Simulation summary

| crystal | case | theory | remark | initial-state chemical shift of the Ga 1s binding energy from its mean in the defect-free film [eV] | Ga 1s binding energy shift without final-state effects, relative to the same atom in the absence of the defect [eV] |
|---|---|---|---|---|---|
| non-crystalline In-Ga oxide of metal composition In:Ga = 1:1 | Ga atom (bonded to 4 O; 3.72 Å from the defect) at an O vacancy holding one H (charge +1; as H on metal; the missing O was bonded to 1 In and 2 Ga; nearest metals Ga at 1.9 Å, Ga at 1.9 Å, In at 2.4 Å, In at 3.4 Å and Ga at 3.5 Å) | r²SCAN | not checked against measurements; a learned potential made the glass; without the cell's charged background, about 0.2 eV higher per unit of positive charge; with the core hole its sign may differ | -0.06 | 0.04 |
| amorphous Ga-Zn oxide (Ga:Zn = 1:2) | Ga atom (neighbours O at 1.74, 1.76 and 1.79 Å; nearest metal Zn at 3.02 Å; 2.45 Å from the defect) at an O vacancy (charge +2; the missing O was bonded to 1 Ga and 2 Zn; nearest metals Zn at 2.4 Å, Ga at 2.4 Å, Zn at 3.0 Å, Zn at 3.2 Å and Zn at 3.5 Å) | r²SCAN | not checked against measurements; a learned potential made the glass; without the cell's charged background, about 0.2 eV higher per unit of positive charge; with the core hole its sign may differ | 0.73 | 1.50 |
| non-crystalline Ga-Zn oxide of metal composition Ga:Zn = 1:1 | Ga atom (bonded to 4 O; 3.68 Å from the defect) at an O vacancy holding one H (charge -1; as H on metal; the missing O was bonded to 2 Ga and 1 Zn; nearest metals Ga at 1.2 Å, Ga at 1.7 Å, Zn at 2.7 Å, Ga at 3.5 Å and Zn at 3.6 Å) | r²SCAN | not checked against measurements; a learned potential made the glass; metals trap two of the electrons; without the cell's charged background, about 0.2 eV higher per unit of positive charge; with the core hole its sign may differ | -0.03 | -0.02 |
| amorphous Ga-Zn oxide (Ga:Zn = 5:1) | Ga atom (bonded to 5 O; 3.71 Å from the defect) at an O vacancy (charge +2; the missing O was bonded to 3 Ga; nearest metals Ga at 1.5 Å, Ga at 2.0 Å, Ga at 2.8 Å, Ga at 3.0 Å and Ga at 3.4 Å) | r²SCAN | not checked against measurements; a learned potential made the glass; without the cell's charged background, about 0.2 eV higher per unit of positive charge; with the core hole its sign may differ | -0.32 | 0.00 |
| amorphous In-Ga-Zn-O (In:Ga:Zn = 1:4:1) | Ga atom (bonded to 4 O; 3.21 Å from the defect) at interstitial H (charge -1; as H on metal; nearest metals In at 1.8 Å, In at 3.0 Å, Ga at 3.1 Å, Ga at 3.2 Å and Ga at 3.2 Å) | r²SCAN | not checked against measurements; a learned potential made the glass; usually not the lowest form at this charge; includes a lasting rearrangement of the glass; without the cell's charged background, about 0.2 eV higher per unit of positive charge; with the core hole its sign may differ | 0.25 | 0.24 |
| amorphous In-Ga-Zn-O (In:Ga:Zn = 3:2:1) | Ga atom (bonded to 5 O; 3.21 Å from the defect) at an O vacancy holding one H (charge -1; as H on metal; the missing O was bonded to 2 In and 2 Ga; nearest metals Ga at 1.6 Å, Ga at 1.7 Å, In at 2.5 Å, In at 2.9 Å and In at 3.5 Å) | r²SCAN | not checked against measurements; a learned potential made the glass; metals trap two of the electrons, and in HSE06 such forms are almost never as stable as charge +1; includes a lasting rearrangement of the glass; without the cell's charged background, about 0.2 eV higher per unit of positive charge; with the core hole its sign may differ | 0.13 | 0.03 |
| low-density a-InGaZnO₄ (ρ = 5.24 g/cm³) | Ga atom (bonded to 4 O; 2.24 Å from the defect) at an O vacancy holding one H (charge -1; as H on metal; the missing O was bonded to 1 In, 1 Ga and 1 Zn; nearest metals Ga at 1.5 Å, Zn at 1.7 Å, In at 2.3 Å, Zn at 3.0 Å and Zn at 3.3 Å) | r²SCAN | not checked against measurements; a learned potential made the glass; it may ionize in a larger cell; metals trap two of the electrons, and in HSE06 such forms are almost never as stable as charge +1; without the cell's charged background, about 0.2 eV higher per unit of positive charge; with the core hole its sign may differ | -0.32 | -0.16 |
| non-crystalline Ga-Zn oxide of metal composition Ga:Zn = 2:1 | Ga atom (bonded to 5 O; 3.95 Å from the defect) at an O vacancy (charge 0; the missing O was bonded to 2 Ga and 1 Zn; nearest metals Ga at 1.4 Å, Zn at 1.7 Å, Ga at 1.8 Å, Zn at 3.3 Å and Ga at 3.5 Å) | r²SCAN | not checked against measurements; a learned potential made the glass; with the core hole its sign may differ | -0.24 | 0.04 |
| non-crystalline In-Ga oxide of metal composition In:Ga = 2:1 | Ga atom (bonded to 4 O; 2.60 Å from the defect) at interstitial H (charge -1; as a hydroxyl; nearest metals In at 2.5 Å, Ga at 2.6 Å, In at 2.6 Å, In at 2.7 Å and In at 3.3 Å) | r²SCAN | not checked against measurements; a learned potential made the glass; metals trap two of the electrons, and in HSE06 such forms are almost never as stable as charge +1; without the cell's charged background, about 0.2 eV higher per unit of positive charge; with the core hole its sign may differ | -0.07 | -0.13 |
| non-crystalline In-Ga oxide of metal composition In:Ga = 1:2 | Ga atom (bonded to 4 O; 3.90 Å from the defect) at interstitial H (charge +1; as a hydroxyl; nearest metals Ga at 2.4 Å, In at 2.8 Å, Ga at 2.8 Å, In at 3.0 Å and Ga at 3.1 Å) | r²SCAN | not checked against measurements; a learned potential made the glass; without the cell's charged background, about 0.2 eV higher per unit of positive charge; with the core hole its sign may differ | -0.24 | 0.12 |
| non-crystalline In-Ga oxide of metal composition In:Ga = 1:5 | Ga atom (bonded to 4 O; 3.32 Å from the defect) at interstitial H (charge -1; as a hydroxyl; nearest metals Ga at 2.4 Å, Ga at 2.5 Å, Ga at 2.5 Å, Ga at 2.7 Å and Ga at 2.8 Å) | r²SCAN | not checked against measurements; a learned potential made the glass; metals trap two of the electrons, and in HSE06 such forms are almost never as stable as charge +1; without the cell's charged background, about 0.2 eV higher per unit of positive charge; with the core hole its sign may differ | 0.03 | -0.44 |
| a-Ga₂O₃ | Ga atom (bonded to 4 O; 3.34 Å from the defect) at an O vacancy holding one H (charge +1; as H on metal; the missing O was bonded to 3 Ga; nearest metals Ga at 1.7 Å, Ga at 2.1 Å, Ga at 2.3 Å, Ga at 3.3 Å and Ga at 3.3 Å) | r²SCAN | not checked against measurements; a learned potential made the glass; without the cell's charged background, about 0.2 eV higher per unit of positive charge; with the core hole its sign may differ | 0.05 | 0.04 |
| amorphous In-Ga-Zn-O (In:Ga:Zn = 1:2:1) | Ga atom (neighbours O at 1.95, 1.95, 1.97 and 2.11 Å; H at 1.58 Å; nearest metal Zn at 2.87 Å; 1.58 Å from the defect) at an O vacancy holding two H (charge 0; as two H on metals; the missing O was bonded to 1 In, 1 Ga and 1 Zn; nearest metals Zn at 1.8 Å, Ga at 2.1 Å, In at 2.6 Å, Ga at 3.1 Å and Ga at 3.2 Å) | r²SCAN | not checked against measurements; a learned potential made the glass; with the core hole its sign may differ | 0.37 | 0.10 |